Calculated properties

With an optimally tuned hybrid (PBE-based, with a spin-orbit correction), we obtain for Rb2 Si1 Te5 in I4/mcm a calculated excess of the least direct gap over the band gap, by the optimally tuned hybrid of 0.00 eV.
Calculations on SrAg2GeS4 in I222 with an optimally tuned hybrid (PBE-based, with a spin-orbit correction) yield a calculated excess of the least direct gap over the band gap, by the optimally tuned hybrid of 0.22 eV.
Calculations on the barium titanium oxide Ba3Ti2O7 in Fmm2 with an optimally tuned hybrid (PBE-based, with a spin-orbit correction) yield a calculated excess of the least direct gap over the band gap, by the optimally tuned hybrid of 0.12 eV.
Calculations on Ge1 La1 S3 in P2_1/c with an optimally tuned hybrid (PBE-based, with a spin-orbit correction) yield a calculated excess of the least direct gap over the band gap, by the optimally tuned hybrid of 0.26 eV.